First-principles data

compound & system & functional & remark & band position (harmonic approximation) [1/cm] & Morse-estimated fundamental ν01 [1/cm] & harmonic frequency with H replaced by D [1/cm] \\
\hline
α-cristobalite SiO2(101) with 4.9 single silanols per nm² & band of the O-H stretch of OH bonded to Hf and Si (one mode per cell) at the reacting site before the step Hf-O-H* + SiH(NMe2)3 → Hf-O-SiH(NMe2)2* + HNMe2 (earlier: HfCl4 binds at O-H and loses Cl as HCl, then H2O replaces the grafted group's Cl with OH, releasing HCl (three times)), 1.6 nm² cell & r²SCAN+rVV10 & such values missed their lab check in r2SCAN+rVV10 & 3693 & 3501 & 2688 \\